DFT results

We ran AM05 on Ta$_{2}$WMo in F$\bar{4}$3m, No. 216 and found that its mean density of states in a window of roughly ±0.4 eV centred on E$_{F}$ is 0.738 states/eV per atom.
We ran r2SCAN on the $\mathrm{Mg_{Zn}}$ defect (next to 2 Pd and 10 Zn) in PdZn$_{8}$ in I4/mmm, No. 139 (substituted fraction x = 1/24) and found that its mean density of states in a window of roughly ±0.4 eV centred on E$_{F}$ is 0.255 states/eV per atom.
When MgLa$_{2}$Al$_{7}$ in P$\bar{4}$m2, No. 115 is calculated with r²SCAN+SOC, the mean density of states in a window of roughly ±0.4 eV centred on E$_{F}$ is 0.439 states/eV per atom.
We ran HSEsol+SOC on Pb substituting for Nb (next to 3 C and 3 N) in Nb2MoCN2 in P3m1 (1 in 8) and found that its mean density of states in a window of roughly ±0.4 eV centred on E$_{F}$ is 0.118 states/eV per atom.
When the $\mathrm{Ta_{Hf}}$ defect (6-fold site) in Hf$_{5}$Si$_{4}$ in P4$_{1}$2$_{1}$2, No. 92 (substituted fraction x = 1/20) is calculated with PBEsol, the mean density of states in a window of roughly ±0.4 eV centred on E$_{F}$ is 0.473 states/eV per atom.
We ran SG4 on the $\mathrm{Bi_{Sn}}$ defect in MgLaSn in P6$_{3}$/mmc, No. 194 (substituted fraction x = 1/12) and found that its mean density of states in a window of roughly ±0.4 eV centred on E$_{F}$ is 0.365 states/eV per atom.
When the neutral $\mathrm{Va_{Pd}}$ defect (5-fold site) in Sr$_{2}$Pd$_{3}$AgBi$_{4}$ in P$\bar{4}$m2, No. 115 (30 atoms/cell) is calculated with r2SCAN, the mean density of states in a window of roughly ±0.4 eV centred on E$_{F}$ is 0.450 states/eV per atom.
We ran HSE06 on the $\mathrm{Zn_{In}}$ defect (site 2 of 4) in AuInSn in Cm, No. 8 (substituted fraction x = 1/12) and found that its mean density of states in a window of roughly ±0.4 eV centred on E$_{F}$ is 0.325 states/eV per atom.
When the neutral $\mathrm{Va_{Ta}}$ defect (14-fold site) in Ta$_{3}$Cu$_{2}$ in I4/mmm, No. 139 (25 atoms/cell) is calculated with r2SCAN, the mean density of states in a window of roughly ±0.4 eV centred on E$_{F}$ is 0.566 states/eV per atom.
When T2-Ta$_{5}$B$_{2}$Si is calculated with SCAN+rVV10, the mean density of states in a window of roughly ±0.4 eV centred on E$_{F}$ is 0.320 states/eV per atom.
We ran HSE06 on the neutral $\mathrm{Va_{W}}$ defect (6-fold site) in V$_{8}$W$_{5}$ in R$\bar{3}$m, No. 166 (52 atoms/cell) and found that its mean density of states in a window of roughly ±0.4 eV centred on E$_{F}$ is 0.564 states/eV per atom.
We ran HSEsol on VPd$_{6}$Cu$_{5}$ in C2/m, No. 12 (remark: doubtful: it relaxed to a cell whose proportions differ from the given one's by over 8%) and found that its mean density of states in a window of roughly ±0.4 eV centred on E$_{F}$ is 0.358 states/eV per atom.
We ran HSE06 on the $\mathrm{W_{Co}}$ defect in A15 V$_{3}$Co (substituted fraction x = 1/8) and found that its mean density of states in a window of roughly ±0.4 eV centred on E$_{F}$ is 0.512 states/eV per atom.
When Ta$_{3}$Nb$_{4}$Mo in Im$\bar{3}$m, No. 229 is calculated with PBEsol, the mean density of states in a window of roughly ±0.4 eV centred on E$_{F}$ is 1.241 states/eV per atom, the highest Γ-point phonon frequency of the simulation cell is 211.8 cm⁻¹ and the formation energy referenced to the Im$\bar{3}$m phases of Ta$_{3}$Mo$_{5}$ and Ta$_{3}$Nb$_{5}$ is 12.07 meV atom⁻¹.
When Ni substituting for Rh (4-fold site) in Mg2Rh5AlB2 in P4/mbm (10% Ni) is calculated with r2SCAN, the mean density of states in a window of roughly ±0.4 eV centred on E$_{F}$ is 0.268 states/eV per atom.
When the $\mathrm{Cl_{O}}$ defect in Y$_{5}$Ge$_{3}$O in P6$_{3}$/mcm, No. 193 (substituted fraction x = 1/4) is calculated with HSE06, the mean density of states in a window of roughly ±0.4 eV centred on E$_{F}$ is 0.393 states/eV per atom.